| crystal | system | theory | remark | result |
|---|---|---|---|---|
| *CH3CN → *CH2CN + *H on the Al/Co-terminated CoAl(110) facet | - | harmonic transition-state theory on r2SCAN+rVV10//rev-vdW-DF2 | the same calculation in rev-vdW-DF2 missed its lab check on barriers; the slab's lower magnetic state isn't used | log10 of the forward rate constant in s⁻¹ (200 °C) -1.7; log10 of the forward rate constant in s⁻¹ (300 °C) 0.8; log10 of the forward rate constant in s⁻¹ (400 °C) 2.6; log10 of the backward rate constant in s⁻¹ (300 °C, per site at unit coverages) 3.6; log10 of the reaction probability per collision from the gas (300 °C) 0.0 |
| a Si dangling bond (backed by three O) near the interface of SiO2 on Si(001) (model 2) | 2.6 Å into the amorphous SiO2 from interface 1, total charge 0, reaction: Si-H + H2O → Si-OH + H2 | HSE06 + transition-state theory with a kT/h prefactor | one path at one site in one model; the products have a lower arrangement; not checked against measurements | log10 of the zero-point-corrected reverse rate per second (at 125 °C) -20.2; log10 of the zero-point-corrected reverse rate per second (at 400 °C) -6.4 |